Computed values

1. amorphous SiO2 with 4.1 OH/nm², band of the bend of OH bonded to Si (mixed with the Si-O stretch of OH bonded to Si; one mode per cell) at the reacting site after the step O-H* + O-SiCl3* → (O)2SiCl2* + HCl (earlier: SiCl4 binds at O-H and loses Cl as HCl), in-plane cell area of 1.5 nm²: r²SCAN+rVV10 (remark: one small patch, and a learned potential made the glass; the product may have lower forms) assigned motion's contribution to the vibrational band 50 %